Compound; System; Theory; Remark; A_iso(⁶⁹Ga) [MHz]; Principal ⁶⁹Ga hyperfine coupling constant of smallest magnitude [MHz]; Principal ⁶⁹Ga HFCC (middle in magnitude) [MHz]; ⁶⁹Ga hyperfine principal value (largest in magnitude) [MHz]
Ga-Zn-O in the amorphous phase (Ga:Zn at. ratio 5:1); "Ga atom (neighbours O at 1.81, 1.87, 1.90 and 1.92 Å; nearest metal Ga at 3.08 Å; 4.01 Å from the defect) at an O vacancy (charge +1; the missing O was bonded to 3 Ga; nearest metals Ga at 1.8 Å, Ga at 1.9 Å, Ga at 2.9 Å, Zn at 3.7 Å and Ga at 3.7 Å)"; DFT (r2SCAN); "not checked against measurements; a learned potential made the glass; this method's Ga and In couplings were 30 to 70% too small in two measured radicals; the isotropic part lacks core polarization; this form is never the stable one in HSE06"; 247; 241; 241; 260
amorphous Ga2O3; "Ga atom (neighbours O at 1.83, 1.86 and 1.91 Å; nearest metal Ga at 2.74 Å; 1.73 Å from the defect) with the most spin in its sphere at an O vacancy (charge +1; the missing O was bonded to 3 Ga; nearest metals Ga at 1.7 Å, Ga at 1.7 Å, Ga at 1.8 Å, Ga at 3.7 Å and Ga at 3.7 Å)"; LAK on r2SCAN geometries; "not checked against measurements; a learned potential made the glass; the isotropic part lacks core polarization; this form is never the stable one in HSE06"; 1471; 1405; 1407; 1602
amorphous multicomponent oxide with In, Ga and Zn cations in a mole ratio of 1:3:6; "Ga atom (neighbours O at 1.83, 1.83, 1.86 and 1.89 Å; nearest metal Zn at 2.74 Å; 4.77 Å from the defect) at an O vacancy (charge +1; the missing O was bonded to 2 Ga and 1 Zn; nearest metals Ga at 1.7 Å, Zn at 2.6 Å, Zn at 3.1 Å, Ga at 3.2 Å and Zn at 3.5 Å)"; DFT (r2SCAN); "not checked against measurements; a learned potential made the glass; this method's Ga and In couplings were 30 to 70% too small in two measured radicals; the isotropic part lacks core polarization; this form is never the stable one in HSE06"; 89.5; 86.7; 87.0; 94.6
amorphous multicomponent oxide with In, Ga and Zn cations in a mole ratio of 1:3:2; "Ga atom (neighbours O at 1.87, 1.88 and 1.89 Å; H at 1.56 Å; nearest metal Ga at 2.97 Å; 1.56 Å from the defect) at an O vacancy holding two H (charge +1; as two H on metals; the missing O was bonded to 1 In, 1 Ga and 2 Zn; nearest metals Ga at 1.7 Å, Zn at 1.9 Å, Zn at 2.3 Å, In at 2.8 Å and Zn at 3.5 Å)"; HSE06 on r2SCAN geometries; "a learned potential made the glass; this method's Ga and In couplings were 30 to 70% too small in two measured radicals; the isotropic part lacks core polarization; this form is never the stable one in HSE06"; 78.8; 73.7; 75.1; 87.7
Ga-Zn-O in the amorphous phase (Ga:Zn at. ratio 2:1); "Ga atom (neighbours O at 1.82, 1.84 and 1.93 Å; H at 1.60 Å; nearest metal Ga at 2.71 Å; 1.6 Å from the defect) at an O vacancy holding one H (charge 0; as H on metal; the missing O was bonded to 3 Ga; nearest metals Ga at 1.6 Å, Ga at 2.1 Å, Ga at 2.1 Å, Zn at 3.4 Å and Ga at 3.5 Å)"; DFT (r2SCAN); "not checked against measurements; a learned potential made the glass; this method's Ga and In couplings were 30 to 70% too small in two measured radicals; the isotropic part lacks core polarization; this form is never the stable one in HSE06"; 760; 731; 734; 815
amorphous Ga-Zn oxide (Ga:Zn = 1:1); "Ga atom (neighbours O at 1.85, 1.90 and 1.92 Å; H at 1.57 Å; nearest metal Ga at 2.94 Å; 1.57 Å from the defect) at an O vacancy holding one H (charge 0; as H on metal; the missing O was bonded to 1 Ga and 3 Zn; nearest metals Ga at 1.9 Å, Zn at 2.4 Å, Zn at 2.6 Å, Ga at 2.8 Å and Zn at 2.9 Å)"; HSE06 on r2SCAN geometries; "not checked against measurements; a learned potential made the glass; this method's Ga and In couplings were 30 to 70% too small in two measured radicals; the isotropic part lacks core polarization; this form is never the stable one in HSE06"; 54.3; 50.8; 51.0; 61.3
In-Ga-O in the amorphous phase (In:Ga at. ratio 1:2); "Ga atom (neighbours O at 1.86, 1.95, 2.04 and 2.20 Å; nearest metal In at 2.90 Å; 1.87 Å from the defect) with the most spin in its sphere at an O vacancy holding one H (charge 0; as H on metal; the missing O was bonded to 2 In and 1 Ga; nearest metals In at 1.8 Å, Ga at 1.9 Å, In at 2.4 Å, Ga at 3.2 Å and Ga at 3.3 Å)"; HSE06 on r2SCAN geometries; "not checked against measurements; a learned potential made the glass; it may ionize in a larger cell; this method's Ga and In couplings were 30 to 70% too small in two measured radicals; the isotropic part lacks core polarization; this form is never the stable one in HSE06"; 2625; 2570; 2571; 2734
amorphous InGaZnO4; "Ga atom (neighbours O at 1.83, 1.85, 1.88 and 1.90 Å; nearest metal In at 3.02 Å; 4.47 Å from the defect) at an O vacancy (charge +1; the missing O was bonded to 2 In and 2 Ga; nearest metals In at 2.0 Å, Ga at 2.1 Å, Ga at 2.3 Å, In at 2.6 Å and Zn at 2.9 Å)"; HSE06 on r2SCAN geometries; "not checked against measurements; a learned potential made the glass; it may ionize in a larger cell; this method's Ga and In couplings were 30 to 70% too small in two measured radicals; the isotropic part lacks core polarization; this form is never the stable one in HSE06"; 159; 152; 152; 171
In-Ga-O in the amorphous phase (In:Ga at. ratio 1:1); "Ga atom (neighbours O at 1.83, 1.84 and 1.86 Å; nearest metal Ga at 3.09 Å; 1.74 Å from the defect) at an O vacancy (charge +1; the missing O was bonded to 1 In and 2 Ga; nearest metals Ga at 1.7 Å, In at 1.9 Å, Ga at 2.5 Å, Ga at 3.3 Å and In at 3.4 Å)"; HSE06 on r2SCAN geometries; "not checked against measurements; a learned potential made the glass; this method's Ga and In couplings were 30 to 70% too small in two measured radicals; the isotropic part lacks core polarization; this form is never the stable one in HSE06"; 774; 721; 723; 878
In-Ga-O in the amorphous phase (In:Ga at. ratio 1:5); "Ga atom (neighbours O at 1.85, 1.90, 1.99, 2.04 and 2.29 Å; H at 1.84 Å; nearest metal Ga at 2.77 Å; 1.84 Å from the defect) with the most spin in its sphere at an O vacancy holding two H (charge +1; as H2; the missing O was bonded to 3 Ga; nearest metals Ga at 2.2 Å, Ga at 2.2 Å, Ga at 2.5 Å, In at 3.5 Å and Ga at 3.7 Å)"; LAK on r2SCAN geometries; "not checked against measurements; a learned potential made the glass; it may ionize in a larger cell; the isotropic part lacks core polarization; this form is never the stable one in HSE06"; 1261; 1214; 1220; 1349
amorphous In-Ga-Zn oxide (In:Ga:Zn = 1:2:1); "Ga atom (neighbours O at 1.87, 1.91 and 1.92 Å; nearest metal Zn at 2.99 Å; 1.64 Å from the defect) with the most spin in its sphere at an O vacancy (charge +1; the missing O was bonded to 2 Ga and 1 Zn; nearest metals Ga at 1.6 Å, Zn at 2.6 Å, Ga at 2.7 Å, Ga at 2.9 Å and Ga at 3.1 Å)"; HSE06 on r2SCAN geometries; "not checked against measurements; a learned potential made the glass; this method's Ga and In couplings were 30 to 70% too small in two measured radicals; the isotropic part lacks core polarization; this form is never the stable one in HSE06"; 3231; 3156; 3158; 3379
amorphous multicomponent oxide with In, Ga and Zn cations in a mole ratio of 1:4:1; "Ga atom (neighbours O at 1.88, 1.89 and 1.93 Å; nearest metal Zn at 2.98 Å; 1.85 Å from the defect) with the most spin in its sphere at an O vacancy (charge +1; the missing O was bonded to 1 In and 3 Ga; nearest metals Ga at 1.8 Å, Ga at 2.1 Å, Ga at 2.5 Å, In at 2.5 Å and Ga at 3.2 Å)"; LAK on r2SCAN geometries; "not checked against measurements; a learned potential made the glass; the isotropic part lacks core polarization; this form is never the stable one in HSE06"; 3574; 3489; 3492; 3741